Calculated properties

ZrO2 with an amorphous structure, reaction Zr-O + H2S → Zr-SH + H-O of one molecule with one Zr-O bond, attack at the Zr of one ZrO7 unit, 2.18 Å bond taken as typical, leaving O shared by 3 Zr at 102° and 103° to this bond
functional: r2SCAN+rVV10
remark: this method missed its lab check on reaction energies; a learned potential made the glass; other bonds change too; the search is unsure in glasses with a metal; the attacked bond doesn't fully break
reaction free energy (25 °C, 1 bar of each gas): 2.37 eV
reaction free energy (400 °C, 1 bar of each gas): 3.04 eV
reaction free energy (900 °C, 1 bar of each gas): 3.89 eV

amorphous In-Zn-O with In:Zn = 2:1, In atom (bonded to 6 O; 2.94 Å from the defect) at interstitial H (charge -1; as a hydroxyl; nearest metals Zn at 2.4 Å, In at 2.6 Å, In at 2.7 Å, Zn at 2.8 Å and In at 2.9 Å)
functional: r2SCAN
remark: not checked against measurements; a learned potential made the glass; it may ionize in a larger cell; metals trap two of the electrons, and in HSE06 such forms are almost never as stable as charge +1; includes a lasting rearrangement of the glass; without the cell's charged background, about 0.2 eV higher per unit of positive charge; with the core hole its sign may differ
initial-state In 1s core-level binding energy shift relative to the In average in the defect-free film: 0.04 eV
ΔEB(In 1s, initial state) with respect to the same site in the defect-free cell: 0.34 eV

cubic Y2O3 [Ia-3], Sb on Y's site, charge +1, spin 1/2, on the Y site with 6 O at a mean 2.28 Å, about C3 symmetry, nucleus: Y with 6 O at 2.24 to 2.36 Å, 3.52 Å from the atom with the most spin, mean of 3 alike
functional: HSE06
remark: this charge is never the stable one; the isotropic part lacks core polarization
isotropic part of the ⁸⁹Y hyperfine tensor: -1.29 MHz
anisotropic ⁸⁹Y hyperfine parameter b (A∥ = a + 2b): 0.10 MHz

gaseous Zr(OiPr)4, name: tetraisopropoxozirconium
functional: binary-encounter-Bethe (BEB) theory on G0W0 levels//ωB97X-D3(BJ)
remark: not checked against measurements
total electron-impact ionization cross section at 70 eV: 47.4 Å²
total electron-impact ionization cross section at 100 eV: 46.6 Å²
total electron-impact ionization cross section at 200 eV: 37.4 Å²
total electron-impact ionization cross section at 500 eV: 22.2 Å²
total electron-impact ionization cross section at 1000 eV: 13.5 Å²

dissociation of adsorbed SiClI into adsorbed SiCl and I on the Co/Si-terminated CoSi2(110) surface
functional: r2SCAN+rVV10//rev-vdW-DF2
remark: not checked against measurements
surface reaction energy ΔE, each adsorbate in its own cell: -0.90 eV

beta-Si3N4 [P63/m], B on Si's site next to Si on N's site, on the N site with 3 Si neighbours at a mean 1.73 Å, net spin 1 μB at charge -1 and 0 μB at charge -2, in a metastable form at charge -2
functional: r2SCAN
remark: one charge is never the lowest (negative U); the same atoms are lower as another defect; such values missed their lab check
emission bandwidth at 0 K for hole capture by a center of charge -2: 0.57 eV

Mn solute occupying a host-atom site in the Σ5 (210)/[001] symmetric tilt GB of fcc Cu, one Mn atom per 0.14 nm² of GB area, tension normal to the GB at 0 K, lateral lattice parameters fixed, 30-site bicrystal, minimum width 3.6 Å, GB spacing 12 Å
functional: r2SCAN
largest atomic magnetic moment (at the highest normal stress): 4.4 μB

C [Fd-3m], Ge on C's site next to interstitial C, charge -2, Cs symmetry, atom: the defect's C, with 3 C as neighbours
functional: r2SCAN
remark: the defect has a further local mode, which wasn't calculated
highest local vibrational mode (LVM) frequency with only this atom allowed to move: 1526 1/cm
Einstein wavenumber along the intermediate principal axis (all other atoms fixed): 1344 1/cm
single-atom vibrational frequency in the softest direction with all other atoms frozen: 420 1/cm

the gas-phase silylation Ta(N(CH3)2)5 + SiH2Cl2 → Ta(N(CH3)2)4(SiHCl2) + HN(CH3)2
functional: PBE0-D3(BJ)//ωB97X-D3(BJ)
remark: not checked against measurements
enthalpy of the singlet transition state for step 2 of 2 relative to the separated reactants at 298 K: 74.4 kJ mol⁻¹

amorphous SiO2 of ordinary density, built by bond switching, one HCl molecule
functional: transition-state theory on r2SCAN on r2SCAN+rVV10 geometries
remark: not checked against measurements; the glass is a bond-switching model; uncertain by an order of magnitude or more; a real film may be far more permeable; in some cells the gas only turns or shifts at the saddle, or the top is approximate, as no saddle converged
log10 P (P in mol m⁻¹ s⁻¹ Pa⁻¹, dilute gas, 200 °C, median of 5 cells): -30.0
log10 P (P in mol m⁻¹ s⁻¹ Pa⁻¹, dilute gas, 400 °C, median of 5 cells): -25.7
log10 P (P in mol m⁻¹ s⁻¹ Pa⁻¹, dilute gas, 900 °C, median of 5 cells): -21.2

tetragonal TiO2 [I41/amd], anatase-type lattice, tensile strain along [100] under uniaxial stress, other stresses relaxed
functional: r2SCAN
remark: not checked against measurements; in r2SCAN an instability sets in before the peak
engineering strain at the peak of the tensile stress–strain curve: 22.5 %

gaseous ZnEt(OiPr), name: ethyl(isopropoxo)zinc
functional: G0W0@ωB97X-D3(BJ)//ωB97X-D3(BJ)
remark: not checked against measurements
IE of occupied level 20, numbered from the top with degenerate levels merged: 24.2 eV
IE of occupied level 21, numbered from the top with degenerate levels merged: 29.5 eV

reaction Ru(tmm)(CO)3* → Ru(CO)3* + tmm* on Al-terminated RuAl(100) precovered with 14.9 Al per nm², 1.61 nm² cell, tmm: trimethylenemethane
functional: harmonic transition-state theory on optB88-vdW//rev-vdW-DF2
remark: the same calculation in rev-vdW-DF2 missed its lab check on clean surfaces' barriers; the barrier may be far too high, as the path may not begin at the reactant's lowest pose; the surface itself rearranges; the layer is metastable; the path may rise further; only an estimate, as no saddle converged; may be too fast, as any rise to the separated fragments isn't counted
log10 of the reaction probability per gas-surface collision at 300 °C: 0.0

Ge(100)-p(2×2) (clean, buckled dimers), C atom (bonded to H and 2 C; one of 2 alike) of intact adsorbed MgCp2, at a coverage of 0.78/nm²
functional: HSE06 ΔSCF on r2SCAN+rVV10 geometries
remark: not checked against measurements; partly dissociated, with a bond stretched by over 18%; less sure, as electrons probably drifted into a level that the hole pulls down
C 1s CLS (zero at C attached to H, 2 C and Mg in gas-phase Mg(Cp)2): -1.06 eV

initially clean TiN(100) with 11.2 H atoms added per nm², recoil ejection of NH3 from the surface, COM kick to NH3 along the outward normal, E_recoil = 1.129 eV, 1 N-Ti bond to slab, group's N at depth 0.49 Å from topmost atom, A_cell = 0.71 nm², T = 0 K, one run
functional: r2SCAN molecular dynamics
remark: may be off, as the trajectory didn't conserve energy well
local moment μ(NH3) (within atomic spheres, t = 16.3 fs): 0.00 Bohr magnetons
local moment μ(NH3) (within atomic spheres, t = 34.3 fs): 0.00 Bohr magnetons
local moment μ(NH3) (within atomic spheres, t = 61.3 fs): 0.00 Bohr magnetons
local moment μ(NH3) (within atomic spheres, t = 92.8 fs): 0.00 Bohr magnetons
local moment μ(NH3) (within atomic spheres, t = 127.3 fs): 0.00 Bohr magnetons

the transition state of the gas-phase protolysis RhCp(CO)2 + CH3C(O)OH → Rh(CH3C(O)O)(CO)2 + CpH, singlet path
functional: ωB97X-D3(BJ)
forming H–C bond length: 1.40 angstrom
Mayer's bond order for the nascent hydrogen-carbon bond: 0.47

pristine Al(111), reacted NF3 (split into N (on Al) and 3 × F (on Al)), at a coverage of 0.91/nm²
functional: r2SCAN on r2SCAN+rVV10 geometries
remark: other products may be lower
work function with the adsorbate present: 5.08 eV

the gas-phase dissociative electron attachment e⁻ + RhCp(NCMe) → Rh(NCMe)⁻ + Cp, NCMe: acetonitrile
functional: PBE0-D3(BJ)//ωB97X-D3(BJ)
remark: not checked against measurements; a ground state's spin is unsure
thermochemical onset at 0 K: 2.77 eV

gas-phase protonolysis of CpRu(CO)2Et by HBr, giving Ru(C2H5)Br(CO)2 and CpH
functional: transition-state theory with Eckart tunneling on ωB97M-V//ωB97X-D3(BJ)
remark: this method missed its lab check on rates
log₁₀ of the rate coefficient in cm³ molecule⁻¹ s⁻¹ at 100 °C in the high-pressure limit: -31.1
log₁₀ of the rate coefficient in cm³ molecule⁻¹ s⁻¹ at 200 °C in the high-pressure limit: -27.5
log₁₀ of the rate coefficient in cm³ molecule⁻¹ s⁻¹ at 300 °C in the high-pressure limit: -25.1
log₁₀ of the rate coefficient in cm³ molecule⁻¹ s⁻¹ at 400 °C in the high-pressure limit: -23.3

Si(100)-(2×1), with one H on each dimer atom, F atom (in C5HCuF6O2; bonded to C; one of 6 alike) of the adsorbed product of the step Si-H* + Cu(hfac)2 → Si-Cu(hfac)* + Hhfac, coverage 0.85 per nm²
functional: r2SCAN on r2SCAN+rVV10 geometries
remark: the product may have lower forms
Q_Bader of F (ground state): -0.67 e
final-state Bader charge of F, including the core-hole charge: 0.07 e
Bader electron gain ΔN of the adsorbate in response to core ionization (overestimates the transferred charge): 0.17
max–min spread in initial-state F 1s chemical shifts among like atoms: 0.17 eV

cubic Sc2O3 [Ia-3], Ag on Sc's site, on the 8a site with 6 O neighbours at a mean 2.12 Å
functional: DD-RSH-CAM
zero-phonon energy for electron capture at a centre of charge -1: 3.89 eV
reorganisation energy λ for electron capture by a centre of charge -1: 1.36 eV
⟨ħω⟩ (e⁻ capture, initial q = -1): 64 meV
lower bound to the Huang-Rhys S factor for electron capture at a centre in charge state -1: 21.1
classical electron capture barrier for charge state -1: 1.18 eV
Eem (radiative e⁻ capture, initial charge -1): 2.53 eV

AlN, platinum on the aluminum site, charge +2, spin 1/2, about Cs symmetry, nucleus: N with 3 Al at 1.94 to 1.95 Å and 1 Pt at 1.97 Å, 1.97 Å from the atom with the most spin
functional: r2SCAN on HSE06 geometries
quadrupolar coupling constant CQ for nitrogen-14: 5.38 MHz
integrated spin magnetization in the atom's Voronoi volume: 0.083 electrons

gas-phase reaction Mo(N(CH3)2)4 + cyclo[NHSiH2NHSiH2] → Mo(cyclo[NSiH2NHSiH2])(N(CH3)2)3 + HN(CH3)2, second reactant: a molecular model of a silazane ring of two Si; surface modeled: silicon nitride
functional: ωB97M-V//ωB97X-D3(BJ)
remark: not checked against measurements; a structure keeps a stray imaginary mode
ΔrH(298 K): -1.2 kJ mol⁻¹
Gibbs free energy of reaction at 100 °C and 1 bar: -7.3 kJ mol⁻¹
Gibbs free energy of reaction at 200 °C and 1 bar: -8.4 kJ mol⁻¹
Gibbs free energy of reaction at 300 °C and 1 bar: -9.3 kJ mol⁻¹
Gibbs free energy of reaction at 400 °C and 1 bar: -10.1 kJ mol⁻¹

an adlayer of atomic N on Ir(100), 1.19 nm² cell
functional: optB88-vdW//rev-vdW-DF2
mean formation energy per adsorbate at 0.8 per nm², against N2(g): -0.12 eV
mean formation energy per adsorbate at 5.0 per nm², against N2(g): -0.19 eV
mean formation energy per adsorbate at 6.7 per nm², against N2(g): -0.17 eV

amorphous In-Ga-Zn-O (In:Ga:Zn = 2:1:2), metal with a share of the trapped electrons at an O vacancy (charge 0)
functional: LAK on r2SCAN geometries
remark: such values missed their lab check, which had only other elements; a learned potential made the glass; some sites may ionize in a larger cell
mean absolute ¹¹⁵In NQCC (C_Q) for the 5 sites with 5 O in the first coordination shell: 153 MHz

a free-standing (111) film of 6 cation layers cut from polar orthorhombic (Pca21) HfO2, polar axis c, with 1 × (OH⁻ added on the positive face and H⁺ added on the negative face), doped with 1 Si for Hf per 45 Å² cell, dopants in the outermost cation layer at the polarization's negative face
functional: PBEsol on r2SCAN+rVV10 geometries
remark: not checked against measurements; includes a lasting rearrangement of the host
reaction energy for Si doping from alpha-cristobalite, expelling monoclinic-phase HfO2: 0.727 eV per Si

gas-phase dissociative ionization e⁻ + InMe2(tBu) → InMe(tBu)⁺ + CH3 + 2 e⁻
functional: CCSD(T)//ωB97X-D3(BJ)
remark: not checked against measurements
thermochemical onset at 0 K: 8.32 eV

3C-SiC [F-43m], Au on Si's site, net spin 1 μB at charge +2 and 2 μB at charge +1
functional: HISS
mass-weighted displacement ΔQ between charge states +2 and +1: 0.80 amu^½ Å
maximum atomic displacement between charge states +2 and +1: 0.05 angstrom

additional Si adatom on Ru(0001) already carrying 12.6 Si atoms/nm², surface cell area 1.59 nm²
functional: optB88-vdW//rev-vdW-DF2
remark: the same calculation in rev-vdW-DF2 missed its lab check on clean surfaces; the layer has a lower arrangement that the search missed; the search may have missed a lower arrangement of the layer; the clean surface's cell may differ in width
adsorption energy penalty vs. the clean surface (positive = weaker binding): 0.46 eV

Hf2Si2O5N2 with an amorphous structure, reaction Si-O + HCl → Si-Cl + H-O of one molecule with one Si-O bond, for one 1.7 Å bond taken as typical, between an attacked Si with 3 O and 1 N nearest neighbours and a leaving O with 2 Si and 1 Hf at 121° and 127° to the bond
functional: r2SCAN+rVV10
remark: this method missed its lab check on reaction energies; a learned potential made the glass; other bonds change too; the search is unsure in glasses with a metal; the molecule splits at another bond first
overall reaction energy from the free gas molecule and guest-free glass to the product (negative if downhill): 2.88 eV

reaction Sb(N(CH3)2)3(g) + Si2H6(g) → Sb(N(CH3)2)2(SiH3)(g) + SiH3N(CH3)2(g)
functional: PW6B95-D3(BJ) on a saddle from the learned potential OrbMol-v2
remark: not checked against measurements; DFT didn't confirm this saddle
electronic energy change from the separated reactants to the transition structure on the singlet potential energy surface: 85.7 kJ mol⁻¹

NiSi [Pnma], Br migration by the interstitial mechanism, at rest Br takes a site of Si and pushes that atom out
functional: r2SCAN
remark: not checked against measurements; the small cell strains the interstitial, raising its energy; the small cell strains the saddle, raising its energy; reaching this path from the most stable site may cost more
[010] migration barrier ΔE_mig without zero-point vibrational energy (ZPVE): 1.95 eV
migration energy Em along [010] including zero-point energy: 1.95 eV